We ran GGA-PBEsol on a 5-atom Cu cluster on TiN(111) capped by 1 ML O occupying the N sites of the following layer (unreacted with the surface) (remark: the same calculation in r2SCAN+rVV10 missed its lab check; an idealized termination; the flat form isn't level) and found that its energy of the heaped or upright form less the flat-lying form is -0.33 eV.
We ran r2SCAN+rVV10 on In_6/α-cristobalite SiO₂(101), F coverage 4.9 per nm² (unreacted with the surface) (remark: this method missed its lab check; the flat form isn't level) and found that its energy of the heaped or upright form less the flat-lying form is -0.41 eV.